DFT results

* YPd2Sb (space group Fm-3m): r²SCAN hyperbolic bandwidth 0.00 eV, C* 23, lightness index L* 80, a* (CIE 1976 L*a*b*) 1, CIE b* 23, minimum ħω_p over polarizations 3.49 eV
* BaPd2InSn (space group P4/nmm): r²SCAN hyperbolic bandwidth 0.00 eV, C* 25, lightness index L* 84, a* (CIE 1976 L*a*b*) -6, CIE b* 25, minimum ħω_p over polarizations 3.53 eV
* WTe (space group P6_3/m): r2SCAN+rVV10 hyperbolic bandwidth 0.00 eV, C* 1, lightness index L* 68, a* (CIE 1976 L*a*b*) 1, CIE b* -1, minimum ħω_p over polarizations 1.08 eV
* Sn2SbTe2 (space group I4/m): r²SCAN hyperbolic bandwidth 0.00 eV, C* 2, lightness index L* 89, a* (CIE 1976 L*a*b*) 0.00, CIE b* -2, minimum ħω_p over polarizations 1.12 eV
* SrPt2Al2 (space group I4/mmm): r²SCAN hyperbolic bandwidth 0.00 eV, C* 13, lightness index L* 88, a* (CIE 1976 L*a*b*) -3, CIE b* 12, minimum ħω_p over polarizations 4.24 eV
* BaPd2Sn2 (space group P4/nmm): r²SCAN hyperbolic bandwidth 0.00 eV, C* 25, lightness index L* 83, a* (CIE 1976 L*a*b*) -3, CIE b* 24, minimum ħω_p over polarizations 3.04 eV
* ScIr3B2 (space group P6/mmm): r²SCAN hyperbolic bandwidth 0.00 eV, C* 1, lightness index L* 73, a* (CIE 1976 L*a*b*) 0.00, CIE b* -1, minimum ħω_p over polarizations 3.71 eV
* Hg4CdSe5 (space group I-4m2): r2SCAN+rVV10 hyperbolic bandwidth 0.00 eV, C* 5, lightness index L* 64, a* (CIE 1976 L*a*b*) -5, CIE b* 1, solar absorptivity of a planar surface 71 %